{"compound": "platinum disulphide", "space_group": "P-3m1", "method": "LAK", "remark": "doubtful: it includes the strain energy of another functional's geometry", "formation energy [eV per atom]": -0.4, "observed": "formation enthalpy = -109 kJ/mol (trigonal)"}
{"compound": "CoPtGeSi", "space_group": "P2_1", "system": "(100)-oriented surface, 14.4 Å slab", "method": "PBEsol", "density of states within about 0.2 eV of the Fermi level [states/eV per atom]": 0.566}
{"compound": "NiCuAl2", "space_group": "P4/mmm", "method": "PBE", "density of states within about 0.4 eV of the Fermi level [states/eV per atom]": 0.233}
{"compound": "GaAlN2", "space_group": "P3m1", "system": "(11-20)-oriented surface, 9.4 Å slab", "method": "PBEsol", "surface energy [J/m²]": 2.1}
{"compound": "InGaS2", "space_group": "R3m", "method": "PET-OMAD-S+D3(BJ) (machine-learned potential)", "formation energy [eV per atom]": -0.6}
{"compound": "Al3Se2S", "system": "atomically thin sheet", "method": "PBE0@PBE", "computed band gap [eV]": 3.4}
{"compound": "magnesium metasilicate ilmenite", "system": "(10-11)-oriented surface, 3.9 Å slab", "method": "LDA", "ionization energy [eV]": 5.6}
{"compound": "MgCdS2", "space_group": "P3m1", "system": "(11-20)-oriented surface, 6.1 Å slab", "method": "LDA", "electron affinity [eV]": 3.9}
{"compound": "Mg2SnGeO4", "space_group": "Pm", "method": "PBE", "static dielectric constant": 12}
{"compound": "2H-SnS2", "space_group": "P-3m1", "system": "sheet, 4 layers", "method": "HSE06", "ionization energy [eV]": 7.2, "observed": "SnS2 (P-3m1): ionisation energy = 6.44 eV (single crystal, 300 K, slight surface contamination, possible band bending, XPS)"}
{"compound": "bct Sn", "space_group": "I4/mmm", "system": "(110) surface, 15.1 Å film", "method": "LDA", "density of states within about 0.2 eV of the Fermi level [states/eV per atom]": 0.523}
{"compound": "Ag3SnP7", "space_group": "P2_1/m", "system": "(010)-oriented surface, 5.5 Å slab", "method": "r²SCAN+D3(BJ)", "remark": "doubtful: it includes the strain energy of another functional's geometry", "surface energy [J/m²]": 1.0}
{"compound": "TiTaAl4", "space_group": "Imma", "system": "neutral Al vacancy (site 1 of 4), supercell size: 24 atoms, reference: pure elements", "method": "PBEsol", "formation energy [eV]": 2.2}
{"compound": "TiW2", "space_group": "Fmmm", "system": "(001)-oriented surface, 20.0 Å slab", "method": "LDA", "density of states within about 0.2 eV of the Fermi level [states/eV per atom]": 1.002}
{"compound": "SnMoS4", "space_group": "P-6m2", "system": "neutral Sn self-interstitial, 24-site supercell", "method": "rev-vdW-DF2", "remark": "doubtful", "net spin moment of the cell [μB]": 0.435, "largest spin moment on one atom [μB]": 0.111}
{"compound": "Sn2Si3", "space_group": "Cm", "system": "neutral Sn on the Si site (site 6 of 6), 30-site supercell", "method": "PBE", "density of states within about 0.4 eV of the Fermi level [states/eV per atom]": 0.128}